When CuNi2VS4 [P-42m] is calculated with r²SCAN, the total magnetic moment per atom is 0.25 μB/atom.